## RuO4 adsorbed on Ru(10-15) precovered with 8.9 O per nm², 1.35 nm² cell
rev-vdW-DF2 results
remark: the layer rearranges into a higher form than its reference, and a lower one may exist; the search may have missed a lower arrangement of the layer
shortest bond from adsorbate Ru to surface Ru: 2.63 Å
shortest bond from adsorbate O to surface Ru: 1.87 Å
longest Ru-O bond length within the adsorbate: 2.07 Å